First-principles data

Compound & Symmetry & Case & Functional & Remark & Result \\
\hline
ordered Sc$_{0.2}$Ga$_{0.8}$N & I$\bar{4}$m2 & - & DFT (PBEsol) & without LO-TO splitting & highest phonon wavenumber at q = 0 (without LO–TO splitting) 713 cm⁻¹ \\
ordered Mg$_{0.5}$Cd$_{0.5}$GeP$_{2}$ & I$\bar{4}$ & - & AM05 & doubtful: it includes the strain energy of another functional's geometry & ΔE$_{f}$ -0.19 eV per atom \\
SrCaI4 & P2/m & +1% biaxial strain in the (100) plane & rVV10 & without LO-TO splitting & highest phonon wavenumber at q = 0 (without LO–TO splitting) 184 cm⁻¹ \\
ordered GaSe$_{0.5}$S$_{0.5}$ & P2/m & - & r²SCAN+D3(BJ) & - & atomic volume 23.1 Å³/atom \\
tetragonal magnesium hydride & - & at 1.5 GPa & DFT (PBEsol) & - & theoretical E$_{g}$ 3.49 eV \\
Sc$_{6}$Ga$_{2}$N & Fm$\bar{3}$m & - & PET-OMAD-S (machine-learned potential) & without LO-TO splitting & highest phonon wavenumber at q = 0 (without LO–TO splitting) 495 cm⁻¹ \\
Be$_{2}$CdPbSe$_{4}$ & I$\bar{4}$ & - & HSE06 hybrid DFT & - & ΔE$_{f}$ -0.67 eV per atom \\
ordered Ga$_{0.8}$Al$_{0.2}$P$_{0.4}$As$_{0.6}$ & R3m & +3% equibiaxial strain in (0001), other strain components zero & HSE06 hybrid DFT & - & lowest zone-center optical phonon frequency (negative if imaginary) 49.49 cm⁻¹ \\